Computed values

Compound	Space group	Case	Functional	Result
NaNp2F8	C2/m	237Np Mössbauer spectrum	DFT-r2SCAN	isomeric shift of Np referred to NpAl₂ 16 mm/s
NpF₅	I4/m, tetragonal	237Np Mössbauer parameters	r2SCAN+rVV10	isomeric shift of Np referred to NpAl₂ -36 mm/s
BeNpP	P6₃/mmc, hexagonal	237Np Mössbauer parameters	DFT-r2SCAN	isomeric shift of Np referred to NpAl₂ 16 mm/s
PuNp₂Rb₂Se₆	C2/m, monoclinic	237Np Mössbauer parameters	r2SCAN+rVV10	isomeric shift of Np referred to NpAl₂ 15 mm/s
TiNp₃Na₄S₈	R3̄m, rhombohedral	237Np Mössbauer parameters	DFT-r2SCAN	isomeric shift of Np referred to NpAl₂ 18 mm/s
NpTl₂Cs₃Se₆	C2/m, monoclinic	237Np Mössbauer parameters	r2SCAN+rVV10	isomeric shift of Np referred to NpAl₂ -3 mm/s
NpMgS₃	P2₁/m, monoclinic	237Np Mössbauer parameters	DFT-r2SCAN	isomeric shift of Np referred to NpAl₂ 1 mm/s
NpScLi₂O₆	R3, rhombohedral	237Np Mössbauer parameters	DFT-r2SCAN	isomeric shift of Np referred to NpAl₂ -85 mm/s; electric quadrupole interaction parameter eQV_zz for neptunium -1.82 mm/s; zz component of the Np electric-field-gradient tensor in its principal axis system -0.93 ×10²¹ V/m²; asymmetry parameter of the electric field gradient at Np 0.00
Pu₃NpRb₄O₁₂	I4/mmm, tetragonal	237Np Mössbauer parameters	DFT-r2SCAN	isomeric shift of Np referred to NpAl₂ -60 mm/s
Pu₂NpRb₂Se₆	C2/m, monoclinic	237Np Mössbauer parameters	r2SCAN+rVV10	isomeric shift of Np referred to NpAl₂ 2 mm/s
NpCa₂S₄	Pbam, orthorhombic	237Np Mössbauer parameters	DFT-r2SCAN	isomeric shift of Np referred to NpAl₂ -4 mm/s
Na2YNpTe4	P2/m	237Np Mössbauer spectrum	r2SCAN+rVV10	isomeric shift of Np referred to NpAl₂ 24 mm/s